O-terminated TiN(111) with 1 ML O on the sites of the next N layer and H on 1/3 of the O atoms, bis(cyclopentadienyl)dimethylhafnium adsorbed, lateral cell area: 0.93 nm² / transition-state theory on r2SCAN+rVV10 (remark: not checked against measurements) / Arrhenius activation energy of molecular desorption at 250 °C 0.89 eV / log10 of the prefactor of molecular desorption in s⁻¹ at 250 °C 18.1 / decadic logarithm of the molecular desorption rate constant in s⁻¹ at 150 °C 7.5 / decadic logarithm of the molecular desorption rate constant in s⁻¹ at 250 °C 9.5 / decadic logarithm of the molecular desorption rate constant in s⁻¹ at 350 °C 10.9 / decadic logarithm of the molecular desorption rate constant in s⁻¹ at 450 °C 11.8
SiOCH model surface of methylated a-SiO$_{2}$ (2.8 Si-CH$_{3}$/nm², 1.4 OH/nm²), bis(dimethylamino)dimethylsilane adsorbed, lateral cell area: 1.45 nm² / transition-state theory on rev-vdW-DF2//r2SCAN+rVV10 (remark: not checked against measurements; one patch of a glass that a learned potential made; the slab may have a lower form) / Arrhenius activation energy of molecular desorption at 250 °C 0.77 eV / decadic logarithm of the molecular desorption rate constant in s⁻¹ at 150 °C 9.1 / decadic logarithm of the molecular desorption rate constant in s⁻¹ at 250 °C 10.8 / decadic logarithm of the molecular desorption rate constant in s⁻¹ at 350 °C 12.0 / decadic logarithm of the molecular desorption rate constant in s⁻¹ at 450 °C 12.9